Simulation summary

When the (001) surface of KHg2AlS4 (I222) (12.7 Å film) is calculated with r²SCAN+D3(BJ)-ATM, the EA is 4.11 eV.
We ran LDA on the (100) surface of Ag2S3 (Fdd2) (15.0 Å film) and found that its EA is 4.67 eV.
We ran GGA-PBEsol on the (110) surface of PbHfO3 (C2/m) (11.2 Å film) and found that its EA is 2.55 eV.
We ran GGA-PBEsol on the (110) surface of MgY2F8 (C2/m) (11.0 Å film) and found that its EA is 1.29 eV.
We ran GGA-PBEsol on the (11-20) surface of Al2B2P3Sb (R3m) (3.7 Å film) and found that its EA is 4.36 eV.
We ran HSEsol+SOC on an isolated sheet of ordered InSe0.75S0.25 (remark: doubtful) and found that its EA is 4.31 eV.
When the (110) surface of MgCd2Se3 (C2/m) (11.2 Å film) is calculated with GGA-PBEsol, the EA is 4.21 eV.
We ran WC on the (010) surface of BiAs3Se6 (P21/m) (5.7 Å film) and found that its EA is 4.52 eV.